First-principles data

amorphous InGaZnO₄ generated with a cooling rate of 270 K/ps, O atom (bonded to 1 In, 1 Ga and 1 Zn at 1.86 to 2.08 Å), defect-free, melt-quenched sample 7
functional: r2SCAN meta-GGA
remark: such values missed their lab check; a learned potential made the glass
¹⁷O quadrupole coupling constant (C_Q): 5.17 MHz
EFG asymmetry parameter η: 0.44